Calculated properties

compound, symmetry, system, theory, remark, average electron effective mass [m0]
rhombohedral perovskite BiAlO3, -, -1.5% biaxial strain in the (0001) plane, PBEsol, -, 0.38
defect chalcopyrite CdGa2Te4, I-4, -, r2SCAN, -, 0.14
Cd2SnSiO6, R3, -2.4% biaxial strain in the (10-10) plane, AM05, -, 0.22
ordered Ga0.25Al0.75N, Pm, +3.6% shear strain between [100] and [010], PBEsol, -, 0.27
cubic HfO2, -, at 3 GPa, WC, -, 0.78
HfGe3O8, C2/m, -, PBE, -, 0.27
SnSi5Ge6, C2, -, PBEsol, doubtful, 0.27
Lu2Si2O7, C2/m, +2% biaxial strain in the (001) plane, PBE, -, 0.47
GeSi15, Amm2, +1.5% biaxial strain in the (010) plane, GFN1-xTB (tight binding), -, 0.37
In3GaAl2N6, Cm, +1.2% biaxial strain in the (001) plane, r2SCAN, -, 0.16
HfSiC2, P3m1, +2% uniaxial strain along [0001], r2SCAN, -, 0.39
CaCO3, Pnma, -0.8% biaxial strain in the (001) plane, PBEsol, doubtful: the differences between the cells may be largely numerical noise or rounding, 1.31
BiSbS3, Cc, -, PBE, -, 0.58
GeSi2O6, C222, -, PBE, -, 0.54
ScAlO3, C2/m, -, PBE, doubtful, 1.43
YBi2O4Cl, P4/mmm, -, PBE+U, -, 0.27
CsLiMoO4, Cm, -, PBE, doubtful, 3.48
TaSbO5, P2/m, -, PBE, -, 0.30
ordered AlP0.75As0.25, Cm, -2.4% uniaxial strain along [010], PBE, -, 0.33
ordered Ge1.5Si1.5N4, P-6, "-3% biaxial strain in the (0001) plane, other dimensions held", PBE, -, 0.41
Pb2Si3C5, C2, -, PBEsol, doubtful, 0.29
Li3PS2Se2, Fmm2, -, PBE, -, 0.65
MgCu2O4, I4_1/a, -, WC, -, 2.17
SnGeBi4S8, -, two-dimensional structure, PBEsol, -, 0.15
LaTaO4, P2/c, -, r2SCAN+rVV10, -, 1.58
lead-tin yellow type I (Pb2SnO4), P4_2/mbc, -, AM05, -, 0.31
ordered Ge0.5Sn2.5N4, F-43m, -1.5% uniaxial strain along [001], r2SCAN, -, 0.13
ordered Sb2Se1.5Te1.5, Pm, -2% uniaxial strain along [100], GLLB-SC, -, 0.33
PbZnTe2, P-6m2, -, PBE+D3(BJ), -, 0.10
Mg3S2Se, P31m, -, PBEsol, -, 0.23
InGaO3, R32, +1.2% biaxial strain in the (0001) plane, RPBE, -, 0.13
KNaCl2, P-3m1, -, PBEsol, -, 0.42